clean (111) surface of copper, C atom (bonded to 3 H and O; one of 3 alike) of intact adsorbed SiMe(OMe)3, adsorbed at an areal density of 1.14/nm² by r2SCAN on r2SCAN+rVV10 geometries => ground-state Bader charge of C 0.38 e, Q_Bader of C (final state, incl. core-hole charge) -0.64 e, Bader electron gain ΔN of the adsorbate in response to core ionization (overestimates the transferred charge) 0.41, range of initial-state C 1s core-level shifts among like atoms (max − min) 0.19 eV
a-GaZnO (Ga:Zn = 1:1), O atom (bonded to 4 Zn; 3.11 Å from the defect) at an O vacancy with one H 2.8 Å away (charge -1; as H on metal; the missing O was bonded to 2 Ga and 1 Zn; the metals nearest to the vacant site are Ga at 1.5 Å, Zn at 1.9 Å, Ga at 2.1 Å, Zn at 3.3 Å and Ga at 3.4 Å) by HSE06 on r2SCAN geometries (remark: such values missed their lab check; a learned potential made the glass; metals trap two of the electrons) => ¹⁷O QCC (C_Q) -2.05 MHz
a-InZnO (In:Zn = 1:5), O atom (bonded to 4 Zn at 1.93 to 2.05 Å), quenched sample no. 6, free of defects by LAK on r2SCAN geometries (remark: such values missed their lab check; a learned potential made the glass) => ¹⁷O QCC (C_Q) 2.35 MHz
gas-phase protolysis Pt(CH3)2(cod) + (CH3)3CNH2 → Pt((CH3)3CNH)(CH3)(cod) + CH4, cod: 1,5-cyclooctadiene by transition-state theory with Eckart tunneling on PW6B95-D3(BJ)//ωB97X-D3(BJ) (remark: the same calculation in ωB97M-V missed its lab check on rates) => common logarithm of the high-pressure limiting rate coefficient in cm³ molecule⁻¹ s⁻¹ at 100 °C -38.1, common logarithm of the high-pressure limiting rate coefficient in cm³ molecule⁻¹ s⁻¹ at 200 °C -33.7, common logarithm of the high-pressure limiting rate coefficient in cm³ molecule⁻¹ s⁻¹ at 300 °C -30.7, common logarithm of the high-pressure limiting rate coefficient in cm³ molecule⁻¹ s⁻¹ at 400 °C -28.5
HCHO* → HCO* + H* on Ir(111) with 2.5 Me-amd per nm², 1.61 nm² cell, Me-amd: N,N'-dimethylacetamidinate by rev-vdW-DF2 => transition-state C–H bond length for the bond being broken 1.18 Å, magnitude of the imaginary frequency at the transition state in the rigid-slab approximation 154 cm^-1, transition-state net Bader charge of the adsorbate -0.54 e, ZPE correction to the forward barrier -0.07 eV
monoclinic ZrO₂, defect pair of a gallium-for-zirconium substitution and a carbon-for-oxygen substitution, ground-state configuration in each charge state by DD-r2SCAN (remark: not checked against measurements) => lowest principal elastic dipole moment at charge -3 and EF = Ev (positive sign: defect expands the lattice) 0.4 eV, intermediate principal value of the elastic dipole tensor (positive = expansive) for charge state -3, Fermi level at the VBM 10.1 eV, largest principal value of the elastic dipole tensor in charge state -3 with the Fermi level at the VBM (positive for lattice expansion) 23.9 eV
orthorhombic TiSi₂ (No. 70), randomly placed Cl atoms on Si sites, 2.9 defects per 100 lattice sites, i.e. 4% of the Si sublattice by r2SCAN on PBEsol geometries => approximate Ti share of the projected DOS at the Fermi level 82 %, approximate Si share of the projected DOS at the Fermi level 17 %, approximate Cl share of the projected DOS at the Fermi level 1 %
free-standing HfO₂ slab (parent phase: tetragonal P42/nmc, orientation: (101), cation layers: 6), Miller indices referred to the 3.6 × 3.6 × 5.2 Å cell, 2 H₂O per face, 2 Y_Hf + 1 V_O per 45 Å² surface cell, dopants in the middle layers by r2SCAN+rVV10 (remark: not checked against measurements; the doped film is only metastable) => average effective coordination number of Y 7.6, average nearest-neighbor bond length of Y 2.333 Å, mean net atomic charge of Y from Bader analysis 2.26 e, Y–Y nearest-neighbour separation 3.71 Å, minimum Y–oxygen vacancy separation 4.06 Å, average change in host bond vectors far from the dopant sites 0.14 Å
intermediate in aqueous HCl cleavage of the Sn-N bond of SnF₃-NHSn(OH)₃, a cluster model of an oxidised Sn nitride surface, 3 further explicit waters, etchant at 1 mol/L, its parts already together, a path on which the metal first binds the new group; at this point: with the bond whole and a new group other than water on the metal by B3LYP-D4/C-PCM => Sn–N(leaving group) distance 2.173 Å
Si dangling bond with two Si and one O back bonds near the Si(001)/HfO₂ interface, 0.6 Å into the Si from interface 2, the lower (001) face of Si against HfO2, total charge 0, reaction: Si• + H2 → Si-H + H by HISS (remark: one path at one site in one model; the same calculation in HSE06 missed its lab check) => asymptotic reaction energy (separated reactants to separated products) 0.87 eV
hexagonal GaN, defect pair of a scandium-for-gallium substitution and a lithium-for-gallium substitution, charge -1, spin 1/2, about C1 symmetry, nucleus: Ga with 4 N at 1.94 to 1.95 Å, 3.51 Å from the atom with the most spin by r2SCAN on HSE06 geometries => e²qQ/h for ⁶⁹Ga 1.56 MHz, net unpaired spin inside the atomic Voronoi polyhedron -0.002 electrons
a-InZnO (In:Zn = 2:1), O atom (bonded to 4 In; 3.77 Å from the defect) at an O vacancy holding two H (charge 0; as two H on metals; the missing O was bonded to 2 In and 2 Zn; nearest metals Zn at 2.1 Å, In at 2.3 Å, In at 2.5 Å, In at 3.0 Å and Zn at 3.3 Å) by LAK on r2SCAN geometries (remark: such values missed their lab check; a learned potential made the glass; includes a lasting rearrangement of the glass) => ¹⁷O QCC (C_Q) -1.79 MHz
a-InZnO (In:Zn = 5:1), In atom (bonded to 5 O at 2.04 to 2.23 Å), quenched sample no. 4, free of defects by LAK on r2SCAN geometries (remark: such values missed their lab check, which had only other elements; a learned potential made the glass; the sign means little, as η is near 1) => C_Q(¹¹⁵In) -325 MHz
Y_Ru in a-Ru₃₇Ta₃₇N₂₆, site average by RPBE on r2SCAN geometries (remark: not checked against measurements; a learned potential made the glass; some hops differ from the host atom's; only 1 site gave a value; sites were chosen for an easy hop of the host's atom) => energy gained on bringing a Ru vacancy from far away to a neighbouring site 0.23 eV
GaP (F-43m) with In on 3.12% of the Ga sites (7.7×10²⁰ cm⁻³), periodic array of neutral dopants, at the undoped r2SCAN lattice, no spin-orbit coupling by HSE06 on r2SCAN geometries (remark: this method missed its lab check) => calculated ΔEg on doping (host-like band edges) -0.014 eV
amorphous In₂O₃, O atom (bonded to 3 In; 3.79 Å from the defect) at interstitial H (charge -1; as H on metal; nearest metals In at 1.8 Å, In at 2.0 Å, In at 2.9 Å, In at 3.1 Å and In at 3.1 Å) by r2SCAN meta-GGA (remark: not checked against measurements; a learned potential made the glass; usually not the lowest form at this charge; includes a lasting rearrangement of the glass; without the cell's charged background, about 0.2 eV higher per unit of positive charge; with the core hole its sign may differ) => O 1s binding energy shift in the initial-state approximation, relative to the O mean in the pristine film -0.20 eV, defect-induced initial-state shift in the O 1s binding energy of the same atom -0.23 eV
Si(100)-(2×1), with one F on each dimer atom, surface Si atom (bonded to 3 Si, and to Ru of the adsorbate; 2.6 Å below the adsorbate-free surface's top heavy atom) beside reacted RuO4 (split into O2Ru (on Si) and 2 × O (on Si)), coverage 0.85 per nm² by r2SCAN+rVV10 (remark: other products may be lower) => minimum bond distance r_min(Si–Si) 2.35 Å, d_max(Si–Si) 2.41 Å, Si–Ru(ads) bond length 2.41 Å
initially clean, unterminated 4H-SiC(112̄0) after adsorbing 3.7 nm⁻² of F, cell area 1.07 nm² by r2SCAN+rVV10 (remark: this method missed its lab check on level shifts) => surface-modification-induced change in vacuum level relative to the electrostatic potential at the slab center 0.55 eV
zinc-blende GaAs (F-43m), Te on As's site next to a vacancy of Ga, charge 0, spin 1, about C3v symmetry, nucleus: Ga with 4 As at 2.45 to 2.48 Å, 2.46 Å from the atom with the most spin, mean of 6 alike by HSE06 hybrid DFT (remark: the ground state is unsure; probably depends on the cell's size; the isotropic part lacks core polarization) => smallest-magnitude principal value of the ⁶⁹Ga hyperfine tensor -4.84 MHz, intermediate-magnitude principal value of the ⁶⁹Ga hyperfine tensor -16.4 MHz, largest-magnitude principal value of the ⁶⁹Ga hyperfine tensor -17.8 MHz
Si-C bond oxidation by H₂O₂(aq) (low-k organosilicate, cluster model Si(OH)F₂-CH₃), with 3 extra water molecules treated explicitly, 1 mol L⁻¹ etchant, oxidation via a multistep mechanism by ωB97M-V/SMD//B3LYP-D4 (remark: this method missed its lab check; in ωB97M-V/SMD it lies below a neighboring minimum, so is no barrier from that side) => free energy of TS1 (Si–O formation with H transfer) relative to the isolated reactants at 25 °C 52.0 kJ/mol
a free-standing (101) film of 8 cation layers cut from polar orthorhombic (Pca21) HfO2, polar axis c, with 1 × (O replaced by 2 Cl) on each face per 36 Å² cell by r2SCAN+rVV10 (remark: not checked against measurements; it may have no barrier to the lower form; only metastable) => mean bond length in cation plane 7 from the P+ surface 2.109 Å, mean bond length in cation plane 8 from the P+ surface 2.168 Å
theta-Al₂O₃, defect pair of a silicon-for-aluminum substitution and a silicon-for-aluminum substitution, charge -1, spin 1/2, on the Al site with 4 O at a mean 1.77 Å and the Al site with 6 O at a mean 1.93 Å, about Cs symmetry, nucleus: Al with 6 O at 1.82 to 2.05 Å, 4.78 Å from the atom with the most spin by r2SCAN on HSE06 geometries (remark: this charge is never the stable one; the isotropic part lacks core polarization) => a_iso(²⁷Al) 37.2 MHz, ²⁷Al dipolar hyperfine coupling b (A∥ = a_iso + 2b) 1.82 MHz
the reaction Mo(N(CH3)2)2* + H* → Mo(N(CH3)2)* + HN(CH3)2* on Mo/Si-terminated tetragonal MoSi2(110) by rev-vdW-DF2 (remark: the saddle is only one stage's, and another may be higher; DFT didn't follow the whole path) => transition-state Mo–N bond length for the bond being broken 2.86 Å, d(N–H) at the transition state for the incipient bond 1.03 Å, magnitude of the imaginary frequency at the transition state in the rigid-slab approximation 182 cm^-1, transition-state net Bader charge of the adsorbate -0.14 e, ZPE correction to the forward barrier 0.16 eV
gas-phase abstraction Si(CH3)3(N(CH3)2) + O → Si(CH3)3(N(CH2)(CH3)) + OH by PW6B95-D3(BJ)//ωB97X-D3(BJ) (remark: the same calculation in ωB97M-V missed its lab check on activation energies) => enthalpy barrier at 298 K with respect to the free reactants on the triplet potential energy surface -21.2 kJ/mol
product adduct Hf(N(CH₃)₂)3(OOH)···HN(CH₃)₂ of the gas-phase protolysis of Hf(N(CH₃)₂)4 by H₂O₂, spin-zero state by PBE0-D3(BJ)//ωB97X-D3(BJ) (remark: not checked against measurements) => ΔH_298 with respect to the isolated reactants -142.1 kJ/mol
PH3 adsorbed on hydroxylated tetragonal SrTiO3(001), SrO-ended, with 3.3 OH that bridge two Sr and 3.3 lattice OH per nm², coverage 0.83 per nm², intact by r2SCAN+rVV10 (remark: the real surface's reconstruction is left out; the surface is metastable, as it has a lower form) => length of the shortest adsorbate-to-surface P-Sr bond 3.33 Å, largest change in P-H bond length on adsorption 0.004 Å
elementary step HCl* → Cl* + H* on the (110) surface of RhAl terminated by both Al and Rh, pre-covered with 7.9 P per nm², A = 1.01 nm² by optB88-vdW//rev-vdW-DF2 (remark: the same calculation in rev-vdW-DF2 missed its lab check on clean surfaces' barriers; the layer has a lower arrangement that the search missed; the surface itself rearranges; the search may have missed a lower arrangement of the layer; the clean surface's value is doubtful) => transition-state destabilisation relative to the clean surface, both energies referenced to the gas (positive = less stable) -0.24 eV
a-LaAlO₃, reaction Al-O + NH3 → Al-NH2 + H-O of one molecule with one Al-O bond, at one 1.78 Å bond picked for a low transition state and for a low product, with the attacked Al bonded to 4 O, and the leaving O to 3 Al and 1 La at angles of 91°, 92° and 175° to the bond, with the molecule beside it, before it reacts by r2SCAN+rVV10 (remark: a learned potential made the glass) => net Bader charge of the aluminum atom under attack 2.49 e, QTAIM charge of the leaving O atom -1.64 e, Bader charge q of the N from the incoming molecule -1.47 e, AIM charge on the hydrogen atom being transferred 0.48 e
short-circuited Mo(110)/ZrO₂(001)/Mo(110) capacitor with a polar Pca2_1 film, 8 cation planes thick, bcc Mo strained to fit the film, abrupt single-domain model, polarization counted from cubic fluorite, with 1/2 N added for each outermost cation at its top interface, at the bottom electrode by PBEsol with a finer k-mesh on r2SCAN+rVV10 geometries (remark: the same calculation in r2SCAN+rVV10 missed its lab check; includes any change in the interface's bonding) => ΔφBn on switching P from pointing toward the electrode to pointing away from it -0.09 eV
diamond-cubic Ge (No. 227), defect pair of an interstitial lithium atom and a substitutional aluminum dopant, at the measured lattice, charge 0, C3v symmetry, local vibrational mode: the 3rd highest of 4, 2-fold degenerate by r2SCAN meta-GGA => isotope shift Δω of the harmonic mode frequency for the ⁶Li defect relative to the ⁷Li defect 0.8 cm^-1
reaction HCOOH* → CHOH* + O* on Mo(110) with 1.1 toluene per nm² preadsorbed, A = 1.75 nm² by optB88-vdW//rev-vdW-DF2 (remark: the same calculation in rev-vdW-DF2 missed its lab check on clean surfaces' barriers) => activation energy (Ea) relative to the adsorbed reactant state 0.47 eV, reverse activation energy relative to the separately adsorbed products 1.45 eV
a-InZnO (In:Zn = 1:2), O atom (bonded to 2 In and 2 Zn; to 2 In and 1 Zn without the defect; 3.84 Å from the defect) at interstitial H (charge -1; as a hydroxyl; nearest metals Zn at 2.3 Å, Zn at 2.4 Å, In at 2.8 Å, Zn at 3.0 Å and In at 3.0 Å) by LAK on r2SCAN geometries (remark: such values missed their lab check; a learned potential made the glass; it may ionize in a larger cell; metals trap two of the electrons, and in HSE06 such forms are almost never as stable as charge +1) => ¹⁷O QCC (C_Q) 2.22 MHz